amorphous Ga-Zn-O with Ga:Zn = 1:5, O atom (bonded to 4 Zn; 2.95 Å from the defect) at an O vacancy holding one H (charge -1; as H on metal; the missing O was bonded to 4 Zn; nearest metals Zn at 1.4 Å, Zn at 1.6 Å, Zn at 1.8 Å, Zn at 2.2 Å and Zn at 3.6 Å) | r2SCAN meta-GGA (remark: not checked against measurements; a learned potential made the glass; metals trap two of the electrons, and in HSE06 such forms are almost never as stable as charge +1; without the cell's charged background, about 0.2 eV higher per unit of positive charge; with the core hole its sign may differ) | O 1s XPS binding energy shift (initial-state approximation) referenced to the mean of all O sites in the defect-free film 0.00 eV | initial-state oxygen 1s core-electron binding energy minus that of the same atom without the defect 0.17 eV
amorphous InGaZnO4 (cooled at 3 K/ps), O atom (bonded to 1 In, 1 Ga and 2 Zn; 3.17 Å from the defect) at interstitial H (charge -1; as a hydroxyl; nearest metals Ga at 2.4 Å, Zn at 2.5 Å, Zn at 2.9 Å, Zn at 2.9 Å and Ga at 3.1 Å) | r2SCAN meta-GGA (remark: not checked against measurements; a learned potential made the glass; metals trap two of the electrons, and in HSE06 such forms are almost never as stable as charge +1; without the cell's charged background, about 0.2 eV higher per unit of positive charge; with the core hole its sign may differ) | O 1s XPS binding energy shift (initial-state approximation) referenced to the mean of all O sites in the defect-free film -0.15 eV | initial-state oxygen 1s core-electron binding energy minus that of the same atom without the defect -0.42 eV
amorphous multicomponent oxide with In, Ga and Zn cations in a mole ratio of 1:4:1, O atom (bonded to 1 In and 2 Ga; 2.62 Å from the defect) at an O vacancy (charge +2; the missing O was bonded to 1 In and 2 Ga; nearest metals Ga at 2.1 Å, Ga at 2.3 Å, Ga at 2.5 Å, In at 2.9 Å and Ga at 2.9 Å) | r2SCAN meta-GGA (remark: not checked against measurements; a learned potential made the glass; without the cell's charged background, about 0.2 eV higher per unit of positive charge; with the core hole its sign may differ) | O 1s XPS binding energy shift (initial-state approximation) referenced to the mean of all O sites in the defect-free film 0.04 eV | initial-state oxygen 1s core-electron binding energy minus that of the same atom without the defect 0.28 eV
amorphous multicomponent oxide with In, Ga and Zn cations in a mole ratio of 3:1:2, O atom (bonded to 2 In and 2 Zn; 3.08 Å from the defect) at an O vacancy (charge 0; the missing O was bonded to 1 In, 1 Ga and 2 Zn; nearest metals Ga at 1.8 Å, Zn at 1.9 Å, Zn at 2.4 Å, In at 2.5 Å and In at 3.4 Å) | r2SCAN meta-GGA (remark: not checked against measurements; a learned potential made the glass; with the core hole its sign may differ) | O 1s XPS binding energy shift (initial-state approximation) referenced to the mean of all O sites in the defect-free film 0.32 eV | initial-state oxygen 1s core-electron binding energy minus that of the same atom without the defect -0.16 eV
amorphous In-Ga-Zn oxide (In:Ga:Zn = 10:1:1), O atom (bonded to 3 In and 1 Zn; 3.52 Å from the defect) at an O vacancy (charge +2; the missing O was bonded to 4 In; nearest metals In at 2.3 Å, In at 2.4 Å, In at 2.4 Å, In at 2.8 Å and In at 3.4 Å) | r2SCAN meta-GGA (remark: not checked against measurements; a learned potential made the glass; without the cell's charged background, about 0.2 eV higher per unit of positive charge; with the core hole its sign may differ) | O 1s XPS binding energy shift (initial-state approximation) referenced to the mean of all O sites in the defect-free film 0.20 eV | initial-state oxygen 1s core-electron binding energy minus that of the same atom without the defect 0.10 eV
amorphous form of Ga<sub>2</sub>O<sub>3</sub>, O atom (bonded to 3 Ga; 3.40 Å from the defect) at an O vacancy (charge +2; the missing O was bonded to 4 Ga; nearest metals Ga at 2.1 Å, Ga at 2.2 Å, Ga at 2.3 Å, Ga at 2.4 Å and Ga at 3.3 Å) | r2SCAN meta-GGA (remark: not checked against measurements; a learned potential made the glass; without the cell's charged background, about 0.2 eV higher per unit of positive charge; with the core hole its sign may differ) | O 1s XPS binding energy shift (initial-state approximation) referenced to the mean of all O sites in the defect-free film 0.07 eV | initial-state oxygen 1s core-electron binding energy minus that of the same atom without the defect -0.24 eV
amorphous multicomponent oxide with In, Ga and Zn cations in a mole ratio of 1:2:1, O atom (bonded to 1 In and 2 Ga; 3.57 Å from the defect) at an O vacancy (charge 0; the missing O was bonded to 1 In and 2 Ga; nearest metals In at 1.6 Å, Ga at 1.7 Å, Ga at 2.9 Å, In at 3.1 Å and Zn at 3.4 Å) | r2SCAN meta-GGA (remark: not checked against measurements; a learned potential made the glass; includes a lasting rearrangement of the glass; with the core hole its sign may differ) | O 1s XPS binding energy shift (initial-state approximation) referenced to the mean of all O sites in the defect-free film 0.49 eV | initial-state oxygen 1s core-electron binding energy minus that of the same atom without the defect -0.21 eV
amorphous In-Ga-Zn oxide (In:Ga:Zn = 1:1:2), O atom (bonded to 1 In, 1 Ga and 2 Zn; 3.83 Å from the defect) at interstitial H (charge +1; as a hydroxyl; nearest metals Ga at 2.3 Å, Zn at 2.4 Å, Ga at 2.7 Å, Zn at 2.9 Å and Ga at 3.6 Å) | r2SCAN meta-GGA (remark: not checked against measurements; a learned potential made the glass; without the cell's charged background, about 0.2 eV higher per unit of positive charge; with the core hole its sign may differ) | O 1s XPS binding energy shift (initial-state approximation) referenced to the mean of all O sites in the defect-free film 0.22 eV | initial-state oxygen 1s core-electron binding energy minus that of the same atom without the defect 0.01 eV
amorphous multicomponent oxide with In, Ga and Zn cations in a mole ratio of 4:2:3, O atom (bonded to 3 In and 1 Zn; 2.55 Å from the defect) at an O vacancy holding two H (charge 0; as two H on metals; the missing O was bonded to 2 In and 2 Ga; nearest metals Ga at 1.7 Å, Ga at 2.2 Å, In at 2.4 Å, In at 2.4 Å and Zn at 3.6 Å) | r2SCAN meta-GGA (remark: not checked against measurements; a learned potential made the glass; with the core hole its sign may differ) | O 1s XPS binding energy shift (initial-state approximation) referenced to the mean of all O sites in the defect-free film 0.08 eV | initial-state oxygen 1s core-electron binding energy minus that of the same atom without the defect 0.16 eV
amorphous multicomponent oxide with In, Ga and Zn cations in a mole ratio of 1:1:4, O atom (bonded to 1 In and 3 Zn; 3.02 Å from the defect) at interstitial H (charge -1; as H on metal; nearest metals Zn at 1.6 Å, Zn at 1.9 Å, Zn at 2.6 Å, Zn at 2.8 Å and Zn at 2.9 Å) | r2SCAN meta-GGA (remark: not checked against measurements; a learned potential made the glass; usually not the lowest form at this charge; includes a lasting rearrangement of the glass; without the cell's charged background, about 0.2 eV higher per unit of positive charge; with the core hole its sign may differ) | O 1s XPS binding energy shift (initial-state approximation) referenced to the mean of all O sites in the defect-free film 0.42 eV | initial-state oxygen 1s core-electron binding energy minus that of the same atom without the defect -0.03 eV
amorphous multicomponent oxide with In, Ga and Zn cations in a mole ratio of 2:1:1, O atom (bonded to 1 In and 2 Ga; 2.85 Å from the defect) at an O vacancy (charge 0; the missing O was bonded to 1 In, 1 Ga and 1 Zn; nearest metals Ga at 1.4 Å, In at 1.8 Å, Zn at 2.0 Å, In at 3.6 Å and In at 3.8 Å) | r2SCAN meta-GGA (remark: not checked against measurements; a learned potential made the glass; with the core hole its sign may differ) | O 1s XPS binding energy shift (initial-state approximation) referenced to the mean of all O sites in the defect-free film 0.15 eV | initial-state oxygen 1s core-electron binding energy minus that of the same atom without the defect -0.15 eV
amorphous multicomponent oxide with In, Ga and Zn cations in a mole ratio of 4:1:1, O atom (bonded to 3 In; 3.25 Å from the defect) at an O vacancy (charge +2; the missing O was bonded to 1 In, 1 Ga and 2 Zn; nearest metals In at 2.3 Å, Zn at 2.4 Å, Zn at 2.5 Å, Ga at 3.1 Å and Zn at 3.2 Å) | r2SCAN meta-GGA (remark: not checked against measurements; a learned potential made the glass; includes a lasting rearrangement of the glass; without the cell's charged background, about 0.2 eV higher per unit of positive charge; with the core hole its sign may differ) | O 1s XPS binding energy shift (initial-state approximation) referenced to the mean of all O sites in the defect-free film -0.44 eV | initial-state oxygen 1s core-electron binding energy minus that of the same atom without the defect 0.42 eV
amorphous form of In<sub>2</sub>O<sub>3</sub>, O atom (bonded to 4 In; 2.75 Å from the defect) at an O vacancy (charge +2; the missing O was bonded to 4 In; nearest metals In at 2.5 Å, In at 2.6 Å, In at 2.6 Å, In at 2.8 Å and In at 3.3 Å) | r2SCAN meta-GGA (remark: not checked against measurements; a learned potential made the glass; without the cell's charged background, about 0.2 eV higher per unit of positive charge; with the core hole its sign may differ) | O 1s XPS binding energy shift (initial-state approximation) referenced to the mean of all O sites in the defect-free film 0.42 eV | initial-state oxygen 1s core-electron binding energy minus that of the same atom without the defect 0.18 eV
amorphous In-Ga-Zn oxide (In:Ga:Zn = 5:1:6), O atom (bonded to 1 In and 3 Zn; 3.25 Å from the defect) at an O vacancy (charge 0; the missing O was bonded to 2 In and 2 Zn; nearest metals In at 1.4 Å, Zn at 2.2 Å, Zn at 2.6 Å, Zn at 2.6 Å and In at 2.7 Å) | r2SCAN meta-GGA (remark: not checked against measurements; a learned potential made the glass; with the core hole its sign may differ) | O 1s XPS binding energy shift (initial-state approximation) referenced to the mean of all O sites in the defect-free film -0.03 eV | initial-state oxygen 1s core-electron binding energy minus that of the same atom without the defect 0.15 eV
amorphous In-Zn-O with In:Zn = 1:3, O atom (bonded to 4 Zn; 3.86 Å from the defect) at interstitial H (charge -1; as a hydroxyl; nearest metals Zn at 2.2 Å, In at 2.4 Å, Zn at 2.5 Å, In at 2.6 Å and Zn at 2.6 Å) | r2SCAN meta-GGA (remark: not checked against measurements; a learned potential made the glass; it may ionize in a larger cell; metals trap two of the electrons, and in HSE06 such forms are almost never as stable as charge +1; includes a lasting rearrangement of the glass; without the cell's charged background, about 0.2 eV higher per unit of positive charge; with the core hole its sign may differ) | O 1s XPS binding energy shift (initial-state approximation) referenced to the mean of all O sites in the defect-free film -0.17 eV | initial-state oxygen 1s core-electron binding energy minus that of the same atom without the defect 0.19 eV
amorphous In-Ga-Zn oxide (In:Ga:Zn = 2:1:2), O atom (neighbours Zn at 2.00 Å (which has 4 O), Zn at 2.02 Å (4 O), In at 2.18 Å (5 O), In at 2.25 Å (6 O); 2.7 Å from the defect) at an O vacancy (charge 0; the missing O was bonded to 2 Ga and 1 Zn; nearest metals Ga at 1.4 Å, Ga at 1.7 Å, Zn at 2.0 Å, Zn at 3.0 Å and In at 3.2 Å) | r2SCAN meta-GGA (remark: not checked against measurements; a learned potential made the glass; with the core hole its sign may differ) | O 1s XPS binding energy shift (initial-state approximation) referenced to the mean of all O sites in the defect-free film 0.27 eV | initial-state oxygen 1s core-electron binding energy minus that of the same atom without the defect 0.19 eV